Computed values

crystal; space group; case; functional; remark; result
monoclinic As2Se3; P21/c; interstitial Ta, with the pure elements as reservoirs; r2SCAN+rVV10 with HSE06 band edges; "a lower state may be missing; not checked against measurements"; "defect formation enthalpy with the Fermi energy at midgap 0.32 eV; ground-state defect charge for EF − EV = Eg/2 1 e"
gaseous C6H5F; -; name: fluorobenzene; PBE0-D3(BJ)//ωB97X-D3(BJ); -; "vertical ionization energy 9.23 eV; adiabatic IP 8.98 eV"